CaAg5Mg in I-4m2 / r²SCAN / DOS within ~0.2 eV of EF 0.375 states/eV per atom